Computed values

When the 6-cation-layer unsupported (101) slab of anatase TiO2 (space group I41/amd) (2×1 cell, bare, La–F codoped (1 La for Ti, 1 F for O) per 39 Å² cell, dopants in the middle layers) is calculated with r2SCAN+rVV10 (remark: not checked against measurements), the shortest La–F distance is 2.32 Å and the average change in bond vectors far from the dopants is 0.04 Å.